First-principles data

Formula  Case  Theory  Remark  Result
a-GaZnO (Ga:Zn = 5:1)  Ga atom (bonded to 4 O; 3.12 Å from the defect) at interstitial H (charge -1; as H on metal; nearest metals Zn at 1.7 Å, Ga at 1.7 Å, Zn at 2.8 Å, Ga at 3.1 Å and Ga at 3.1 Å)  HSE06 on r²SCAN geometries  such values missed their lab check; a learned potential made the glass; usually not the lowest form at this charge; the sign means little, as η is near 1  NQCC C_Q for Ga-71 18.6 MHz
amorphous In-Ga-Zn oxide (In:Ga:Zn = 1:3:6)  Ga atom (bonded to 4 O at 1.85 to 1.91 Å), defect-free, quenched sample 6  LAK on r²SCAN geometries  such values missed their lab check; a learned potential made the glass  NQCC C_Q for Ga-71 27.9 MHz
amorphous In-Ga-Zn oxide (In:Ga:Zn = 1:1:2)  Ga atom (bonded to 4 O; 3.52 Å from the defect) at an O vacancy holding one H (charge +1; as H on metal; the missing O was bonded to 1 Ga and 2 Zn; nearest metals Ga at 1.9 Å, Zn at 1.9 Å, Zn at 2.5 Å, Ga at 3.3 Å and Zn at 3.4 Å)  r2SCAN meta-GGA  such values missed their lab check; a learned potential made the glass  NQCC C_Q for Ga-71 -20.7 MHz; quadrupole asymmetry parameter η 0.46
a-InGaO (In:Ga = 1:2)  Ga atom (bonded to 5 O; to 4 O without the defect; 2.53 Å from the defect) at interstitial H (charge -1; as a hydroxyl; nearest metals Ga at 2.4 Å, Ga at 2.5 Å, Ga at 2.6 Å, Ga at 2.6 Å and In at 2.8 Å)  r2SCAN meta-GGA  such values missed their lab check; a learned potential made the glass; metals trap two of the electrons, and in HSE06 such forms are almost never as stable as charge +1; includes a lasting rearrangement of the glass  NQCC C_Q for Ga-71 -16.9 MHz; quadrupole asymmetry parameter η 0.82
non-crystalline In–Ga–Zn oxide with [In]:[Ga]:[Zn] = 1:4:1  Ga atom (bonded to 5 O; to 4 O without the defect; 3.02 Å from the defect) at interstitial H (charge -1; as a hydroxyl; nearest metals Ga at 2.4 Å, In at 2.4 Å, Ga at 2.5 Å, Zn at 2.6 Å and Ga at 2.7 Å)  LAK on r²SCAN geometries  such values missed their lab check; a learned potential made the glass; metals trap two of the electrons, and in HSE06 such forms are almost never as stable as charge +1  NQCC C_Q for Ga-71 14.2 MHz
non-crystalline In–Ga–Zn oxide with [In]:[Ga]:[Zn] = 2:3:1  Ga atom (bonded to 5 O; 3.98 Å from the defect) at an O vacancy with one H 2.9 Å away (charge -1; as H on metal; the missing O was bonded to 1 In and 2 Ga; the metals nearest to the vacant site are Ga at 1.4 Å, Ga at 1.6 Å, In at 2.2 Å, Ga at 2.8 Å and Ga at 3.5 Å)  r2SCAN meta-GGA  such values missed their lab check; a learned potential made the glass; metals trap two of the electrons, and in HSE06 such forms are almost never as stable as charge +1; the sign means little, as η is near 1  NQCC C_Q for Ga-71 -2.3 MHz; quadrupole asymmetry parameter η 0.90
a-InGaO (In:Ga = 1:5)  Ga atom (with a share of the trapped electrons; neighbours O at 1.89, 1.91 and 1.94 Å; nearest metal Ga at 2.47 Å; 2.8 Å from the defect) at interstitial H (charge -1; as a hydroxyl; nearest metals Ga at 2.6 Å, In at 2.7 Å, Ga at 2.8 Å, Ga at 3.1 Å and Ga at 3.2 Å)  r2SCAN meta-GGA  such values missed their lab check; a learned potential made the glass; metals trap two of the electrons, and in HSE06 such forms are almost never as stable as charge +1; includes a lasting rearrangement of the glass  NQCC C_Q for Ga-71 18.1 MHz; quadrupole asymmetry parameter η 0.76
amorphous In-Ga oxide (In:Ga = 2:1)  Ga atom (bonded to 4 O and 1 H; to 5 O without the defect; 1.77 Å from the defect) at an O vacancy holding two H (charge +2; as one H on metal and a hydroxyl; the missing O was bonded to 1 In and 2 Ga; nearest metals Ga at 1.8 Å, Ga at 2.0 Å, In at 2.6 Å, In at 3.3 Å and In at 3.3 Å)  r2SCAN meta-GGA  such values missed their lab check; a learned potential made the glass; includes a lasting rearrangement of the glass  NQCC C_Q for Ga-71 12.4 MHz; quadrupole asymmetry parameter η 0.28
amorphous Ga-Zn oxide (Ga:Zn = 1:1)  Ga atom (bonded to 4 O; 2.36 Å from the defect) at an O vacancy holding two H (charge +2; as one H on metal and a hydroxyl; the missing O was bonded to 2 Ga and 1 Zn; nearest metals Zn at 1.7 Å, Ga at 1.8 Å, Ga at 3.0 Å, Ga at 3.1 Å and Ga at 3.6 Å)  r2SCAN meta-GGA  such values missed their lab check; a learned potential made the glass; includes a lasting rearrangement of the glass  NQCC C_Q for Ga-71 18.3 MHz; quadrupole asymmetry parameter η 0.47
amorphous Ga-Zn oxide (Ga:Zn = 1:2)  Ga atom (bonded to 4 O; 3.82 Å from the defect) at an O vacancy (charge 0; the missing O was bonded to 1 Ga and 3 Zn; nearest metals Zn at 1.4 Å, Ga at 1.7 Å, Zn at 2.5 Å, Zn at 2.7 Å and Zn at 2.8 Å)  HSE06 on r²SCAN geometries  such values missed their lab check; a learned potential made the glass  NQCC C_Q for Ga-71 20.7 MHz
a-GaZnO (Ga:Zn = 2:1)  Ga atom (bonded to 4 O at 1.85 to 1.90 Å), quenched sample no. 8, free of defects  r²SCAN with semicore states  such values missed their lab check; a learned potential made the glass  NQCC C_Q for Ga-71 -18.0 MHz
non-crystalline In–Ga–Zn oxide with [In]:[Ga]:[Zn] = 2:1:3  Ga atom (bonded to 4 O; 3.88 Å from the defect) at an O vacancy (charge +2; the missing O was bonded to 2 In and 2 Zn; nearest metals In at 2.4 Å, In at 2.4 Å, Zn at 2.6 Å, Zn at 3.4 Å and Zn at 3.5 Å)  LAK on r²SCAN geometries  such values missed their lab check; a learned potential made the glass; the sign means little, as η is near 1  NQCC C_Q for Ga-71 -14.3 MHz
amorphous In-Ga-Zn oxide (In:Ga:Zn = 10:1:1)  Ga atom (bonded to 4 O; 3.90 Å from the defect) at an O vacancy (charge +2; the missing O was bonded to 2 In and 1 Zn; nearest metals In at 2.4 Å, Zn at 2.5 Å, In at 2.6 Å, In at 3.3 Å and In at 3.6 Å)  LAK on r²SCAN geometries  such values missed their lab check; a learned potential made the glass; the structure isn't a minimum in HSE06; includes a lasting rearrangement of the glass  NQCC C_Q for Ga-71 20.1 MHz
a-Ga2O3  Ga atom (bonded to 5 O; 2.24 Å from the defect) at an O vacancy (charge +2; the missing O was bonded to 3 Ga; nearest metals Ga at 1.6 Å, Ga at 2.1 Å, Ga at 2.2 Å, Ga at 3.1 Å and Ga at 3.3 Å)  LAK on r²SCAN geometries  such values missed their lab check; a learned potential made the glass; includes a lasting rearrangement of the glass  NQCC C_Q for Ga-71 13.9 MHz
non-crystalline In–Ga–Zn oxide with [In]:[Ga]:[Zn] = 2:1:1  Ga atom (bonded to 6 O; 3.47 Å from the defect) at two interstitial H from a split H2 (charge 0; as one H on metal and a hydroxyl; the metals nearest to either H are In at 1.7 Å, Zn at 2.5 Å, Ga at 2.6 Å, In at 2.6 Å and Ga at 3.0 Å)  r2SCAN meta-GGA  such values missed their lab check; a learned potential made the glass; the structure isn't a minimum in HSE06  NQCC C_Q for Ga-71 -22.2 MHz; quadrupole asymmetry parameter η 0.21
a-InGaO (In:Ga = 1:1)  Ga atom (bonded to 4 O; 3.76 Å from the defect) at an O vacancy (charge 0; the missing O was bonded to 3 In and 1 Ga; nearest metals Ga at 1.5 Å, In at 2.0 Å, In at 2.4 Å, In at 2.5 Å and Ga at 3.5 Å)  LAK on r²SCAN geometries  such values missed their lab check; a learned potential made the glass  NQCC C_Q for Ga-71 25.1 MHz
non-crystalline In–Ga–Zn oxide with [In]:[Ga]:[Zn] = 1:2:1  Ga atom (bonded to 5 O; 3.93 Å from the defect) at an O vacancy holding two H (charge 0; as two H on metals; the missing O was bonded to 2 Ga and 1 Zn; nearest metals Zn at 1.7 Å, Ga at 1.9 Å, Ga at 2.1 Å, Ga at 3.1 Å and Zn at 3.3 Å)  LAK on r²SCAN geometries  such values missed their lab check; a learned potential made the glass  NQCC C_Q for Ga-71 10.6 MHz
a-InGaZnO4  Ga atom (bonded to 4 O; 3.63 Å from the defect) at an O vacancy with one H 2.3 Å away (charge -1; as H on metal; the missing O was bonded to 1 In and 2 Ga; the metals nearest to the vacant site are Ga at 1.5 Å, Zn at 1.6 Å, Zn at 2.3 Å, Ga at 2.5 Å and Ga at 3.0 Å)  r2SCAN meta-GGA  such values missed their lab check; a learned potential made the glass; metals trap two of the electrons, and in HSE06 such forms are almost never as stable as charge +1  NQCC C_Q for Ga-71 16.2 MHz; quadrupole asymmetry parameter η 0.57